DFT results

Task: estimate the HSE06 ΔSCF on r2SCAN+rVV10 geometries result for a C atom (in C12H15Hf; bonded to H, 2 C and Hf; one of 8 alike) of the adsorbed product of the step O-Hf(MeCp)2(OMe)* → O-HfH(MeCp)2* + H2C=O (earlier: Hf(MeCp)2Me(OMe) binds at O-H and loses Me as CH4) on α-cristobalite SiO2(101) surface with 4.9 single silanol groups per nm² (adsorbate coverage of 0.61 per nm²) (remark: not checked against measurements; the product may have lower forms).
Answer: core-level C 1s binding-energy shift (relative to C bonded to H, 2 C and Hf in gaseous Hf(MeCp)2Me(OMe), a mean over 4 such atoms) 0.46 eV

Q: What does PBEsol ΔSCF on r2SCAN+rVV10 geometries give for a C atom (bonded to 3 H and C; C-C 1.53 Å; one of 2 alike) of intact adsorbed AlEt3 on β-Si3N4 (0001) with surface densities of 6.0 nm⁻² for OH and 6.0 nm⁻² for NH (adsorbate coverage of 0.67 per nm²) (remark: not checked against measurements; the surface is metastable, as it has a lower form)?
A: The core-level C 1s binding-energy shift (relative to C bonded to 3 H and C in gaseous AlEt3) is -0.63 eV.

Task: estimate the HSE06 ΔSCF on r2SCAN+rVV10 geometries result for a C atom (bonded to 3 H and N; one of 8 alike) of intact adsorbed Hf(NMe2)4 on amine-functionalized monoclinic HfO2(001) bearing 3.8 bridging NH2 and 3.8 bridging OH groups per square nanometer (adsorbate coverage of 0.95 per nm²) (remark: not checked against measurements; the surface is metastable, as it has a lower form; at best metastable, as a reacted form is lower).
Answer: core-level C 1s binding-energy shift (relative to C bonded to 3 H and N in gaseous Hf(NMe2)4, a mean over 8 such atoms) -1.46 eV

Task: estimate the r2SCAN ΔSCF on r2SCAN+rVV10 geometries result for a C atom (in C12H33HfN4, which has no bond to the surface; bonded to 3 H and N; C-N 1.46 Å) of reacted Hf(NEtMe)4 (turned into C12H33HfN4 (with H from the slab, with no bond to the surface)) on ruthenium (0001) bearing a complete H adlayer in the fcc positions (adsorbate coverage of 0.63 per nm²) (remark: not checked against measurements; other products may be lower; the hole is probably overscreened in this small cell).
Answer: core-level C 1s binding-energy shift (relative to C bonded to 3 H and N in gaseous Hf(NEtMe)4, a mean over 4 such atoms, after adding the adsorbate-free surface's work function) 0.08 eV and final-state (screening) part of the C 1s shift (relative to C bonded to 3 H and N in gaseous Hf(NEtMe)4, a mean over 4 such atoms, after adding the adsorbate-free surface's work function) -1.26 eV

Task: estimate the HSE06 ΔSCF on r2SCAN+rVV10 geometries result for a C atom (bonded to 3 F and C; one of 2 alike) of intact adsorbed hexafluoroacetylacetone (enol) on bare (0001) surface of α-Al2O3 (adsorbate coverage of 0.73 per nm²) (remark: not checked against measurements; at best metastable, as a reacted form is lower; a bond of the surface opens; less sure, as electrons probably drifted into a level that the hole pulls down).
Answer: core-level C 1s binding-energy shift (relative to C bonded to 3 F and C in gaseous Hhfac, a mean over 2 such atoms) -0.89 eV

Q: What does HSE06 ΔSCF on r2SCAN+rVV10 geometries give for a C atom (bonded to H and 2 C; one of 4 alike) of intact adsorbed benzotriazole on hydroxylated anatase TiO2(001) slab with 4.7 terminally bound OH per nm² of surface (adsorbate coverage of 0.78 per nm²) (remark: not checked against measurements; the real surface's full reconstruction is left out)?
A: The core-level C 1s binding-energy shift (relative to C bonded to H and 2 C in gaseous benzotriazole, a mean over 4 such atoms) is -0.03 eV.

Task: estimate the PBEsol ΔSCF on r2SCAN+rVV10 geometries result for a C atom (in CH3; bonded to 3 H, and to Al of the surface) of reacted AlMe2(OiPr) (split into C4H10AlO (on Al and N) and CH3 (on Al)) on bare AlN(10-10) (coverage 0.59 per nm²) (remark: not checked against measurements; other products may be lower).
Answer: core-level C 1s binding-energy shift (relative to C bonded to 3 H and Al in gaseous AlMe2(OiPr)) -1.84 eV

Task: estimate the r2SCAN ΔSCF on r2SCAN+rVV10 geometries result for a C atom (bonded to 3 H and C; one of 2 alike) of intact adsorbed iPrOH on bare W(110) (coverage 0.88 per nm²) (remark: not checked against measurements; the hole is probably overscreened in this small cell).
Answer: core-level C 1s binding-energy shift (relative to C bonded to 3 H and C in gaseous iPrOH, a mean over 2 such atoms, after adding the adsorbate-free surface's work function) -0.35 eV and final-state (screening) part of the C 1s shift (relative to C bonded to 3 H and C in gaseous iPrOH, a mean over 2 such atoms, after adding the adsorbate-free surface's work function) -1.86 eV

Task: estimate the PBEsol ΔSCF on r2SCAN+rVV10 geometries result for a C atom (in C2H5Zn; bonded to 2 H, C and Zn) of the adsorbed product of the step O-H* + ZnEt2 → O-ZnEt* + C2H6 on TiN(111) with a complete O monolayer at the would-be N positions and 1/3 ML of H bound to O (adsorbate coverage of 1.08 per nm²) (remark: not checked against measurements; an idealized termination; the product may have lower forms; the hole is probably overscreened in this small cell).
Answer: core-level C 1s binding-energy shift (relative to C bonded to 2 H, C and Zn in gaseous ZnEt2, after adding the adsorbate-free surface's work function) -1.39 eV